When Sr2BN2I (space group R-3m) is calculated with GLLB-SC, the mean electron mass is 0.43 m_e.